α-cristobalite SiO2(101) with 4.9 single silanols per nm², Hf atom (in C7H17HfN2O2; bonded to 2 N and 2 O, and to 2 O of the surface) of the adsorbed product of the step O-Hf(NEtMe)3* + HCOOH → O-Hf(NEtMe)2(O2CH)* + HNEtMe (earlier: Hf(NEtMe)4 binds at O-H and loses NEtMe as HNEtMe), coverage 0.61 per nm²
functional: PBEsol ΔSCF on r2SCAN+rVV10 geometries
remark: its lab check passed, but had no case like this; its calibration, in a metal, may not carry over; the product may have lower forms; less sure for a transition metal in a compound
Hf 4f7/2 core ionization energy (relative to the vacuum level of the surface with no adsorbate, calibrated using one experimental peak): 21.51 eV

O diffusion along the Σ19 (116)[1-10] symmetric tilt grain boundary in bcc Mo
functional: DFT-r2SCAN
remark: this method missed its lab check
sum of migration energy along [1-10] and any defect formation energy: 0.78 eV
sum of migration energy along [33-1] and any defect formation energy: 2.67 eV